Compound; Symmetry; Method; Remark; ΔEf [eV atom⁻¹]; experiment
B2 yttrium(III) phosphide; -; HSE06 hybrid DFT; doubtful: it includes the strain energy of another functional's geometry; -1.22; YP (NaCl type, Fm-3m): formation enthalpy -73.7 kcal/mol
tetragonal Co5Al4Pb; P4/mmm; PET-OMat-S (machine-learned potential); -; -0.30; -
NaRbLa2O4; P-6m2; OFR2; -; -2.71; -
SrMnSO6; P312; HSE06 hybrid DFT; -; -1.74; -
Au5Ag4Sn; P3m1; MS-PBEl; doubtful: it includes the strain energy of another functional's geometry; 0.06; -
orthorhombic Pt5Au; Cmmm; HSE06 hybrid DFT; doubtful: it includes the strain energy of another functional's geometry; 0.02; -
monoclinic Lu4GeAsSe2; P2/m; DFT (PBEsol); -; -1.48; -
monoclinic FeCo3Ni; P2_1/m; HSE06 hybrid DFT; doubtful: it includes the strain energy of another functional's geometry; -0.12; -
orthorhombic CoC4N2H4Cl2; Cmmm; rVV10; -; -0.27; -
rhombohedral Nb5Ga2C3; R-3m; r2SCAN meta-GGA; doubtful: it includes the strain energy of another functional's geometry; -0.66; -
tetragonal Li2TlICl2; I-42m; PET-MAD-S 1.6 (machine-learned potential); -; -1.62; -
orthorhombic MnRuZn4; Immm; MACE-MPA-0 (machine-learned potential); not the ground state; -0.07; -
VNi; R-3m; r2SCAN meta-GGA; -; 0.02; -
Mn2ReAl5; Amm2; r2SCAN meta-GGA; doubtful: it includes the strain energy of another functional's geometry; -0.24; -
Sc2SnGeO5; P3m1; r²SCAN+rVV10; -; -2.35; -
trigonal Be2Hg6S5Se3; P3m1; DFT (PBEsol); -; -0.28; -
NbWPt6; P4/mmm; DFT-LDA; doubtful: it includes the strain energy of another functional's geometry; -0.30; -
YPtP; P-6m2; HSE06 hybrid DFT; -; -1.58; -
rhombohedral IrCuNi2Al4; R-3m; PET-OMat-S (machine-learned potential); -; -0.62; -
orthorhombic In7AlN8; Amm2; PET-MAD-S 1.6 (machine-learned potential); -; -0.28; -
Nb3TiC2N2; P3m1; r2SCAN meta-GGA; -; -1.08; -
rhombohedral TaNb2N3; R32; r2SCAN meta-GGA; -; -1.34; -
cubic Ir2VAl; Fm-3m; r2SCAN meta-GGA; -; -0.68; -
ThSi2-type yttrium disilicide; -; r²SCAN+D3(BJ); -; -0.62; -
monoclinic Sn2NbVO8F2; Cm; AM05; doubtful: it includes the strain energy of another functional's geometry; -2.14; -
tetragonal Co2RuNi2Al5; P4mm; SevenNet-l3i5 (machine-learned potential); -; -0.67; -
orthorhombic ZrS5; Cmcm; r²SCAN+D3(BJ); -; -0.87; -
tetragonal Zr2VSi2; P4/mbm; DFT (PBEsol); -; -0.83; -
trigonal PbSn2Se2Te; P3m1; DFT-LDA; -; -0.40; -
tetragonal Al5WCo4; P4/mmm; r²SCAN+rVV10; -; -0.39; -
tetragonal RuIrNi3Al5; P4mm; SCAN; doubtful: it includes the strain energy of another functional's geometry; -0.90; -
rhombohedral LiSc4Ir2; R-3m; MACE-MPA-0 (machine-learned potential); -; -0.69; -